At the HSE06 on r²SCAN geometries level, a Ga atom (bonded to 5 O; 3.90 Å from the defect) at interstitial H (charge -1; as H on metal; nearest metals In at 1.8 Å, Ga at 1.9 Å, Ga at 2.6 Å, In at 2.7 Å and Ga at 3.2 Å) in amorphous ternary oxide containing indium and gallium in a mole ratio of 1 to 2 (remark: such values missed their lab check; a learned potential made the glass; usually not the lowest form at this charge) shows a quadrupole coupling C_Q of ⁷¹Ga of -24.8 MHz.

According to B3LYP-D4/C-PCM, HF etching of the Si–O bond of Si(CH3)2–O in the cyclic cluster Si(CH3)2O(SiH2O) modelling a low-k organosilicate, in aqueous solution (with 3 extra explicit water molecules and 1 M etchant, via an associative route) (remark: this method missed its lab check; a structure keeps a stray imaginary mode) has a Gibbs energy rise at 25 °C (between the two points that set ωB97M-V's barrier) of 36.8 kJ/mol.

At the r²SCAN on r²SCAN+rVV10 geometries level, the adsorbed product of the step O-H* + Sn(NMe2)4 → O-Sn(NMe2)3* + HNMe2 on hydroxylated monoclinic HfO2(-111), with 2.3 terminal OH and 2.3 bridging OH per nm² (coverage 0.76 per nm²) (remark: the product may have lower forms) shows a shift of the vacuum level by the adsorbate (relative to the adsorbate-free surface) of -0.58 eV.

According to rev-vdW-DF2, the surface reaction O2(ad) → 2 O(ad) on Rh(211) with coadsorbed CH2CHCH2 (2.8 nm⁻²) (lateral cell area: 1.07 nm²) has a O-O distance in the transition state (breaking bond) of 1.71 Å, a magnitude of the transition state's imaginary frequency (rigid slab) of 384 cm-1, a net Bader charge on the adsorbate in the transition state of -0.92 e and a zero-point correction to the forward barrier of -0.04 eV.

According to r2SCAN, an O atom (bonded to 3 In; 3.25 Å from the defect) at interstitial H (charge -1; as a hydroxyl; nearest metals Zn at 2.5 Å, Zn at 2.6 Å, In at 2.7 Å, In at 2.8 Å and In at 2.9 Å) in amorphous In-Zn oxide (In:Zn = 2:1) (remark: such values missed their lab check; a learned potential made the glass; metals trap two of the electrons, and in HSE06 such forms are almost never as stable as charge +1; includes a lasting rearrangement of the glass) has a quadrupole coupling C_Q of ¹⁷O of 3.66 MHz and a field-gradient asymmetry η of 0.62.

According to rev-vdW-DF2//r²SCAN+rVV10, the ligand transfer O* + POCl3 → O-POCl2* + Cl*, which hands Cl to a top In atom (originally bonded to 5 O) on bare (111) facet of bixbyite-structured In2O3 (A = 1.78 nm² per surface cell) (remark: not checked against measurements; the ligand ends on another atom) has an activation barrier (from the start of the path) of 0.34 eV, a transition-state energy (relative to the separated reactants) of -0.52 eV, a reverse barrier of 2.05 eV and an overall barrier (largest rise from any state to a later one) of 0.34 eV.

At the r²SCAN with HSE06 band edges level, the iron interstitial (Fe_i) in cubic ZnS (remark: a lower state may be missing; such peaks were too low in GaN) shows an emission peak if radiative (electron capture at charge +2) of 1.63 eV.

According to r2SCAN, palladium on the zirconium site (Pd_Zr) in m-ZrO2 (total magnetization (μB): 1 for q = -1, 0 for q = -2, metastable minimum for q = -1) (remark: such values missed their lab check) has an emission width at 0 K (electron capture at charge -1) of 0.51 eV.